Calculated properties

We ran r2SCAN on substitutional B on the Ga site at the As-core 90° Shockley partial in GaAs [#216] (Burgers vector 1/6⟨112⟩, line along ⟨110⟩, glide plane (111), core structure: glide set, with the double-period reconstruction, one defect per 16.0 Å of line) (remark: not checked against measurements) and found that its Fermi level above the bulk VBM at which the defect at the core changes between charge states 0 and -2 is 0.61 eV and its Fermi level above the bulk VBM at which the defect at the core changes between charge states -2 and -3 is 0.72 eV. We ran HSE06 on Ga on Al's site next to Hf on Al's site in theta-Al2O3 [C2/m] (in its lowest form at each charge) (remark: not checked against measurements) and found that its algebraically smallest eigenvalue of Pij, the elastic dipole tensor, in the -1 charge state with EF at the valence-band edge (positive if the crystal expands) is 10.9 eV, its middle eigenvalue of the elastic dipole tensor, charge state -1, EF at the valence band maximum (positive for lattice expansion) is 14.7 eV and its elastic dipole tensor, max. principal value (q = -1, EF at VBM, > 0 for expansion) is 28.7 eV.